First-principles data

[PBEsol on HSE06 geometries] alpha-quartz silica, carbon-on-oxygen substitution next to interstitial potassium, charge 0, spin 1/2, about C1 symmetry, nucleus: Si with 3 O at 1.61 to 1.65 Å and 1 C at 1.84 Å, part of the defect, 1.84 Å from the atom with the most spin (remark: the isotropic part lacks core polarization): ²⁹Si Fermi contact term = 39.0 MHz, axial spin-dipolar term b of the ²⁹Si A-tensor (A∥ = a_iso + 2b) = -1.59 MHz
[DD-PBE0 on HSE06 geometries] 4H-silicon carbide, magnesium-on-silicon substitution next to interstitial carbon, 4H polytype, charge +1, spin 1/2, on the quasi-cubic site of Si, about Cs symmetry, nucleus: Si with 4 C at 1.87 to 1.95 Å, 3.04 Å from the atom with the most spin, mean of 2 alike (remark: the isotropic part lacks core polarization): ²⁹Si Fermi contact term = -12.0 MHz, axial spin-dipolar term b of the ²⁹Si A-tensor (A∥ = a_iso + 2b) = -2.18 MHz
[PBEsol on HSE06 geometries] diamond cubic Si [Fd-3m], Zn on Si's site next to interstitial Cr, charge -1, spin 5/2, about C3v symmetry, nucleus: Si with 4 Si at 2.32 to 2.36 Å, 4.83 Å from the atom with the most spin, mean of 3 alike (remark: the isotropic part lacks core polarization): ²⁹Si Fermi contact term = -9.73 MHz, axial spin-dipolar term b of the ²⁹Si A-tensor (A∥ = a_iso + 2b) = -0.67 MHz
[PBEsol on HSE06 geometries] β-silicon nitride [P6_3/m], palladium-on-silicon substitution, charge 0, spin 1, about C1 symmetry, nucleus: Si with 4 N at 1.71 to 1.75 Å, 2.89 Å from the atom with the most spin (remark: the ground state is unsure; the isotropic part lacks core polarization): ²⁹Si Fermi contact term = 4.74 MHz, axial spin-dipolar term b of the ²⁹Si A-tensor (A∥ = a_iso + 2b) = -0.46 MHz